DFT results

Formula & Symmetry & Case & Theory & Remark & Result \\
\hline
NbPd2 & Cmcm, no. 63 & - & vdW-DF-C09 & - & density of states N(E) averaged over approximately EF ± 0.2 eV 0.856 states/eV per atom \\
WNb & Fd-3m, no. 227 & - & MS0 & - & density of states N(E) averaged over approximately EF ± 0.2 eV 0.632 states/eV per atom; mean magnitude of the group velocity on the Fermi surface 7.473 10⁵ m/s \\
ordered MgLaLiSi1.5Ge0.5 & C2, no. 5 & - & r2SCAN+SOC & - & density of states N(E) averaged over approximately EF ± 0.2 eV 0.435 states/eV per atom \\
CaZnAsN & P4/nmm, no. 129 & - & r2SCAN+SOC & - & density of states N(E) averaged over approximately EF ± 0.2 eV 0.147 states/eV per atom \\
C40 TaGe2 & - & +1.5% shear strain between [0001] and [1-100] & vdW-DF-C09 & - & density of states N(E) averaged over approximately EF ± 0.2 eV 0.367 states/eV per atom; strain energy Es 1.216 meV/atom; stress in shear 1.595 GPa \\
MoPt2-type VNi2 & - & +3% uniaxial strain along [001], other dimensions held & DFT (r2SCAN) & - & density of states N(E) averaged over approximately EF ± 0.2 eV 0.820 states/eV per atom; mean magnitude of the group velocity on the Fermi surface 3.597 10⁵ m/s; strain energy Es 11.83 meV/atom; uniaxial stress (tension positive) 10.85 GPa \\
WSnS2Se2 & P-3m1, no. 164 & on the lattice of VSnS2Se2 & r2SCAN+rVV10 & - & density of states N(E) averaged over approximately EF ± 0.2 eV 0.241 states/eV per atom \\
TaWSe3Te & P3m1 & +1.5% shear strain between [0001] and [1-100] & DFT-LDA & - & density of states N(E) averaged over approximately EF ± 0.2 eV 0.685 states/eV per atom; strain energy Es 0.213 meV/atom; stress in shear 0.211 GPa \\
SrScAu2Ga2 & P-3m1, no. 164 & - & WC & - & density of states N(E) averaged over approximately EF ± 0.2 eV 0.465 states/eV per atom \\
SrAu2MgSn & I-4m2, no. 119 & - & DFT (r2SCAN) & - & density of states N(E) averaged over approximately EF ± 0.2 eV 0.525 states/eV per atom; Drude plasma energy ħω_p averaged over directions 5.008 eV; ab-plane unscreened plasma frequency 4.995 eV; free-carrier plasma energy in the c direction 5.034 eV; ρ × λ (directional average) 13.95 10⁻¹⁶ Ω m²; basal-plane ρλ 13.13 10⁻¹⁶ Ω m² \\
Pd2Cu2Zn & I4/mmm, no. 139 & - & DFT (r2SCAN) & - & density of states N(E) averaged over approximately EF ± 0.2 eV 0.237 states/eV per atom \\
MgNbCo2 & P4/mmm & on the lattice of MgNbPt2 & r2SCAN-L & - & density of states N(E) averaged over approximately EF ± 0.2 eV 0.972 states/eV per atom \\
SnPtGe & F-43m & on the lattice of SnCoGe & MS0 & - & density of states N(E) averaged over approximately EF ± 0.2 eV 0.347 states/eV per atom; mean magnitude of the group velocity on the Fermi surface 7.146 10⁵ m/s \\
MnNiIrPt & Pmmm & - & hybrid DFT (HSE06) & - & density of states N(E) averaged over approximately EF ± 0.2 eV 0.474 states/eV per atom; spin polarization ratio near the Fermi energy 3.40 %; largest on-site spin moment 4.223 μB \\
Cu3Ni & Fm-3m, no. 225 & on the lattice of Cu3Al & DFT (r2SCAN) & - & density of states N(E) averaged over approximately EF ± 0.2 eV 0.425 states/eV per atom; mean magnitude of the group velocity on the Fermi surface 5.693 10⁵ m/s; largest on-site spin moment 0.000 μB \\
Zr2CuPdAl2 & C2/m, no. 12 & - & DFT-LDA & - & density of states N(E) averaged over approximately EF ± 0.2 eV 1.144 states/eV per atom; largest on-site spin moment 0.000 μB \\
Mn3Co4Pb & I4/mmm, no. 139 & - & r2SCAN+rVV10 & - & density of states N(E) averaged over approximately EF ± 0.2 eV 0.826 states/eV per atom; spin polarization ratio near the Fermi energy 38.23 %; largest on-site spin moment 3.574 μB \\
V2In & I4/mmm, no. 139 & - & hybrid DFT (HSE06) & - & density of states N(E) averaged over approximately EF ± 0.2 eV 0.430 states/eV per atom; mean magnitude of the group velocity on the Fermi surface 5.557 10⁵ m/s \\
CaLaPdAu & Amm2, no. 38 & - & HSEsol & - & density of states N(E) averaged over approximately EF ± 0.2 eV 0.521 states/eV per atom; mean magnitude of the group velocity on the Fermi surface 4.858 10⁵ m/s \\
TiMo7 & Im-3m, no. 229 & - & r2SCAN+SOC & - & density of states N(E) averaged over approximately EF ± 0.2 eV 0.468 states/eV per atom \\
ordered Ba0.5Sr0.5Ir2Ge2 & Cmmm, no. 65 & - & r2SCAN+SOC & - & density of states N(E) averaged over approximately EF ± 0.2 eV 0.259 states/eV per atom \\
CrMn2Ni & Fm-3m, no. 225 & - & DFT (PBEsol) & doubtful & density of states N(E) averaged over approximately EF ± 0.2 eV 1.125 states/eV per atom; mean magnitude of the group velocity on the Fermi surface 1.985 10⁵ m/s; spin polarization ratio near the Fermi energy -55.56 %; largest on-site spin moment 2.391 μB \\
ordered Hf0.5Ti0.5Ir2Zn & P4/mmm, no. 123 & - & optB88-vdW & - & density of states N(E) averaged over approximately EF ± 0.2 eV 0.122 states/eV per atom \\
Sr2Mg2PdPtSi4 & C222, no. 21 & +1.5% biaxial strain in the (100) plane & rVV10 & - & density of states N(E) averaged over approximately EF ± 0.2 eV 0.336 states/eV per atom; strain energy Es 4.049 meV/atom; average of the two in-plane principal stresses (tension taken as positive) 2.197 GPa \\